DFT results

Formula & Space group & Method & Volume [Å³ per atom] \\
\hline
Hf3SSe3Te2 & Cm & r²SCAN+D3(BJ) & 26.7 \\